Computed values

Calculations on the reaction F* + Hf(OtBu)4 → OtBu* + HfF(OtBu)3 (Hf(OtBu)4 = tetrakis(tert-butoxo)hafnium) on non-crystalline Si3N4 with areal densities of 4.3 F and 4.3 NH per square nanometre (at a gas pressure of 10 Pa, in a 1.16 nm² simulation cell) with transition-state theory on ωB97M-V//r2SCAN+rVV10 (remark: r2SCAN+rVV10 missed its lab check on sticking probabilities; crowded by its periodic images; its edge-sharing tetrahedra may be unusually reactive; one patch of a glass that a learned potential made; the slab has a lower form; with estimated vibrations) yield a base-10 logarithm of the unimolecular rate constant from the adsorbed state in s⁻¹ at 250 °C of 0.4.
Calculations on the reaction MoCl5 → MoCl4* + Cl* at a full inhibitor layer of butanoic acid (bound by nPrCOOH → C4H7O2* + ½ H2; 5.6 per nm²) on clean TiN (100) facet (1.78 nm² supercell) with rev-vdW-DF2//r2SCAN+rVV10 (remark: not checked against measurements; an unconfirmed saddle; the adsorbed precursor is ionized, so this holds only at about one per cell) yield an energy barrier with respect to the adsorbed state of 2.36 eV.
Calculations on the reaction Ge-H* + MoCl5 → Ge-MoCl4* + HCl at a full inhibitor layer of (dimethylamino)trimethylsilane (bound by SiMe3(NMe2) + H* → SiC3H9* + C2H7N; 3.3 per nm²), less one molecule per cell, on OH/H-terminated Si0.5Ge0.5(100) (Si-OH and Ge-H on every dimer, alternating from side to side along the row) (1.22 nm² supercell) with HSE06-D3(BJ)//r2SCAN+rVV10 (remark: not checked against measurements; one random arrangement of the alloy) yield a reaction energy from the separated reactants to the separated products of -0.47 eV.
With transition-state theory on r2SCAN+rVV10, we obtain for tetrakis(ethylmethylamido)hafnium adsorbed on Mo(110), with half a layer of O in threefold hollows (2×1) (1.12 nm² cell, gas at 10 Pa) (remark: not checked against measurements; crowded by its periodic images) a log₁₀ of the equilibrium fractional surface coverage of the undissociated molecule at 250 °C, reactions excluded of 0.0.
Calculations on the reaction HfCp(NMe2)3 → Hf(C5H5)(NMe2)2* + NMe2* (HfCp(NMe2)3 = (cyclopentadienyl)tris(dimethylamido)hafnium) at a full inhibitor layer of butyltrihydroxysilane (bound by Si(nBu)(OH)3 → SiC4H11O3* + ½ H2; 5.4 per nm²), less one molecule per cell, on bare Cu(111) (1.48 nm² cell, gas at 10 Pa) with transition-state theory on optB88-vdW//r2SCAN+rVV10 (remark: not checked against measurements; a surface atom is drawn up, over an unknown barrier; from a constrained structure, not a true saddle; the inhibitors move aside, over an unknown barrier; the reference layer relaxed to a lower form; with estimated vibrations) yield a base-10 logarithm of the unimolecular rate constant from the adsorbed state in s⁻¹ at 250 °C of -27.6.
Calculations on a full inhibitor layer of CF3C2H4SH (bound by CF3C2H4SH + OH* → C3H4SF3* + H2O) on amorphous HfO2 film surface with an areal OH density of 6.7/nm² (A = 1.19 nm², θ = 3.3 molecules nm⁻²) with r2SCAN+rVV10 (remark: one patch of a glass that a learned potential made) yield a slab highest occupied molecular orbital (HOMO) energy, E − E_vac of -6.46 eV and a slab CBM vs. vacuum of -2.59 eV.
Calculations on the reaction MoO2(acac)2 → C10H13MoO6* + H* (by C-H scission; MoO2(acac)2 = bis(acetylacetonato)dioxomolybdenum) at a full inhibitor layer of (dimethylamino)trimethylsilane (bound by SiMe3(NMe2) → SiC5H14N* + ½ H2; 2.0 per nm²), less one molecule per cell, on bare W(110) slab (at a gas pressure of 10 Pa, in a 1.48 nm² simulation cell) with transition-state theory on optB88-vdW//r2SCAN+rVV10 (remark: not checked against measurements; with estimated vibrations) yield a log10 of the site-normalized net reaction rate in s⁻¹ at 150 °C, with competing channels neglected of 4.2, a log10 of the site-normalized net reaction rate in s⁻¹ at 250 °C, with competing channels neglected of 4.1 and a log10 of the site-normalized net reaction rate in s⁻¹ at 350 °C, with competing channels neglected of 4.1.
Calculations on tetrakis(dimethylamido)titanium adsorbed on a full inhibitor layer of acetylacetone (enol) (bound by Hacac + OH* → C5H7O2* + H2O; 2.0 per nm²) on amorphous TiO2 film surface with an areal OH density of 4.1/nm² (1.46 nm² supercell) with HSE06-D3(BJ)//r2SCAN+rVV10 (remark: not checked against measurements; one patch of a glass that a learned potential made) yield a molecular adsorption energy (negative if bound) of -1.20 eV.
Calculations on the reaction HfCl4 → HfCl3* + Cl* at a full inhibitor layer of aniline (bound by aniline → C6H6N* + ½ H2; 2.4 per nm²), less one molecule per cell, on bare Ta(110) (1.23 nm² cell, gas at 10 Pa) with transition-state theory on rev-vdW-DF2//r2SCAN+rVV10 (remark: not checked against measurements; with estimated vibrations) yield an Arrhenius activation energy referenced to the adsorbed state at 250 °C of 0.57 eV, a base-10 logarithm of the unimolecular rate constant from the adsorbed state in s⁻¹ at 250 °C of 7.6, a decadic logarithm of the reverse reaction rate constant, k in s⁻¹, at 250 °C of 12.1 and a log10 of the site-normalized forward reaction rate in s⁻¹ at 250 °C, treating the reaction as irreversible of 4.1.
Calculations on the reaction Si-H* + HfCp(NMe2)3 → Si-NMe2* + HfH(C5H5)(NMe2)2 (HfCp(NMe2)3 = (cyclopentadienyl)tris(dimethylamido)hafnium) on SiO2(101) in the α-cristobalite phase functionalized with Si-H groups at 4.9 nm⁻² (at a gas pressure of 10 Pa, in a 1.63 nm² simulation cell) with transition-state theory on rev-vdW-DF2//r2SCAN+rVV10 (remark: this method missed its lab check on sticking probabilities) yield a log10 of the site-normalized net reaction rate in s⁻¹ at 150 °C, with competing channels neglected of -8.9, a log10 of the site-normalized net reaction rate in s⁻¹ at 250 °C, with competing channels neglected of -8.1, a log10 of the site-normalized net reaction rate in s⁻¹ at 350 °C, with competing channels neglected of -7.5 and a log10 of the site-normalized net reaction rate in s⁻¹ at 450 °C, with competing channels neglected of -7.0.
Calculations on RuO4 adsorbed on a full inhibitor layer of (dimethylamino)dimethyl(octyl)silane (bound by SiMe2(nOct)(NMe2) → SiC12H28N* + ½ H2; 1.9 per nm²), less one molecule per cell, on bare Ru(0001) slab (1.57 nm² supercell) with r2SCAN+rVV10 (remark: not checked against measurements; the reference layer relaxed to a lower form) yield a molecular adsorption energy (negative if bound) of -4.35 eV.
Calculations on the reaction RuCp2 → C10H9Ru* + H* (by C-H scission, and then H2O leaves to the gas, taking the surface's OH with it; RuCp2 = bis(cyclopentadienyl)ruthenium) on a-MoO3 surface (4.1 OH nm⁻²) representing the native oxide of molybdenum (1.46 nm² supercell) with r2SCAN+rVV10 (remark: this method missed its lab check on barriers; a lower path may exist; a spin crossing wasn't calculated; a structure isn't fully relaxed; an electron probably moves on adsorption; from a constrained structure, not a true saddle; its electronic state is in doubt; one patch of a glass that a learned potential made; the adsorbed molecule is an ion; the path was followed in a higher electronic state) yield an energy barrier with respect to the adsorbed state of 1.43 eV.
Calculations on the reaction Ru(tmm)(CO)3 → Ru(tmm)(CO)2* + CO (Ru(tmm)(CO)3 = tricarbonyl(trimethylenemethane)ruthenium) at a full inhibitor layer of (dimethylamino)trimethylsilane (bound by SiMe3(NMe2) → SiC4H12N* + CH3*; 0.9 per nm²) on bare a-Al2O3 (at a gas pressure of 10 Pa, in a 1.11 nm² simulation cell) with transition-state theory on optB88-vdW//r2SCAN+rVV10 (remark: not checked against measurements; an unconfirmed saddle; one patch of a glass that a learned potential made; with estimated vibrations) yield an Arrhenius activation energy referenced to the adsorbed state at 250 °C of 1.45 eV, a base-10 logarithm of the unimolecular rate constant from the adsorbed state in s⁻¹ at 250 °C of -1.1, a decadic logarithm of the reverse reaction rate constant, k in s⁻¹, at 250 °C of 11.6 and a log10 of the reactive sticking probability at 250 °C of -9.1.
With transition-state theory on optB88-vdW//r2SCAN+rVV10, we obtain for the reaction Mo(C6H6)* + H2 → Mo(H2)* + C6H6 (with the co-reactant's H-H bond parted) on AlN(0001), with NH2 on three in four of the top Al atoms and NH3 on the rest, carrying the product of Mo(C6H6)2 → Mo(C6H6)* + C6H6 (at a gas pressure of 10 Pa, in a 1.00 nm² simulation cell) (remark: not checked against measurements; a lower path may exist; from a constrained structure, not a true saddle; its electronic state is in doubt; the polar slab has an unscreened field; the precursor's own reaction is doubtful; with estimated vibrations) a log10 of the site-normalized net reaction rate in s⁻¹ at 150 °C, with competing channels neglected of -15.0, a log10 of the site-normalized net reaction rate in s⁻¹ at 250 °C, with competing channels neglected of -11.0, a log10 of the site-normalized net reaction rate in s⁻¹ at 350 °C, with competing channels neglected of -8.5 and a log10 of the site-normalized net reaction rate in s⁻¹ at 450 °C, with competing channels neglected of -6.7.
With r2SCAN+rVV10, we obtain for the reaction C2H5O* + H2O → EtOH + OH* at a full inhibitor layer of ethanol (bound by EtOH + OH* → C2H5O* + H2O; 5.6 per nm²) on Cu2O(100) with a bridging OH density of 5.6 nm⁻², as a model of the native oxide on Cu (1.43 nm² supercell) (remark: this method missed its lab check on layers' densities and losses; the gaseous product is hardly bound there) an energy of the adsorbed products relative to the separated reactants of 0.26 eV.
With optB88-vdW//r2SCAN+rVV10, we obtain for the reaction butanal → C4H7O* + H* (by C-H scission, on the surface's metal atoms) on bare cubic TaN(100), distorted (1.54 nm² cell) (remark: not checked against measurements; a structure isn't fully relaxed; its electronic state is in doubt; the ideal slab's distortion is peculiar to this cell) an energy of the adsorbed products relative to the separated reactants of -2.15 eV.
Calculations on tetrakis(dimethylamido)hafnium adsorbed on a full inhibitor layer of butanethiol (bound by BuSH → C4H9S* + H*; 4.4 per nm²) on bare NiSi(010), in the setting Pnma, whose b is the shortest axis (1.13 nm² cell, gas at 10 Pa) with transition-state theory on r2SCAN+rVV10 (remark: not checked against measurements; crowded by its periodic images; the slab has a lower form; with estimated vibrations) yield a log₁₀ of the equilibrium fractional surface coverage of the undissociated molecule at 250 °C, reactions excluded of -8.7.
With transition-state theory on optB88-vdW//r2SCAN+rVV10, we obtain for the reaction O-H* + MoCl5 → O-MoCl4* + HCl on hydroxylated rutile SnO2(110), with 4.7 terminal OH and 4.7 bridging OH per nm² (at a gas pressure of 10 Pa, in a 1.29 nm² simulation cell) (remark: r2SCAN+rVV10 missed its lab check on sticking probabilities; includes a surface proton's move; other bonds change too; sensitive to the slab's thickness; the saddle may be that of another motion) an Arrhenius activation energy referenced to the adsorbed state at 250 °C of 0.69 eV and a base-10 logarithm of the unimolecular rate constant from the adsorbed state in s⁻¹ at 250 °C of 6.6.
Calculations on the reaction RuCpEt(CO)2 → C9H9O2Ru* + H* (by C-H scission; RuCpEt(CO)2 = dicarbonyl(cyclopentadienyl)(ethyl)ruthenium) on native oxide of Co metal (wurtzite CoO(0001) model, 5.7 bridging OH groups per nm²) (1.40 nm² supercell) with rev-vdW-DF2//r2SCAN+rVV10 (remark: r2SCAN+rVV10 missed its lab check on barriers; a lower path may exist; this method nearly closes the oxide's gap) yield an energy barrier with respect to the adsorbed state of 1.16 eV and an E_TS − E(separated reactants) of 0.63 eV.
Calculations on MoCl5 adsorbed on a full inhibitor layer of ethanol (bound by EtOH → C2H5O* + H*; 5.1 per nm²) on clean TiSi2(001) with the C54 structure (1.57 nm² supercell) with rev-vdW-DF2//r2SCAN+rVV10 (remark: not checked against measurements; the adsorbed precursor is ionized, so this holds only at about one per cell; the slab has a lower form) yield a molecular adsorption energy (negative if bound) of -1.25 eV.
Calculations on tetrakis(dimethylamido)zirconium adsorbed on a full inhibitor layer of acetylacetone (enol) (bound by Hacac + OH* → C5H7O2* + H2O; 3.0 per nm²) on hydroxylated monoclinic ZrO2(-111), with 4.5 bridging OH per nm² (1.33 nm² cell, gas at 10 Pa) with transition-state theory on HSE06-D3(BJ)//r2SCAN+rVV10 (remark: not checked against measurements; with estimated vibrations) yield a log₁₀ of the equilibrium fractional surface coverage of the undissociated molecule at 250 °C, reactions excluded of -9.2.
Calculations on tricarbonyl(2,3-dimethylbutadiene)ruthenium adsorbed on NH2/H-terminated Si(100)-(2×1) (one of each per dimer, all NH2 on the same side of the dimer row) (1.18 nm² supercell) with optB88-vdW//r2SCAN+rVV10 (remark: not checked against measurements) yield a molecular adsorption energy (negative if bound) of -0.77 eV.
With r2SCAN+rVV10, we obtain for the reaction O-H* + MoCl5 → O-MoCl4* + HCl at a full inhibitor layer of 3-hexyne (bound by hexyne + H* → C6H11*; 2.7 per nm²), less one molecule per cell, on amorphous WO3 with 4.1 OH/nm² (model of the native oxide on W) (1.46 nm² supercell) (remark: not checked against measurements; one patch of a glass that a learned potential made) a reaction energy from the separated reactants to the separated products of 0.42 eV.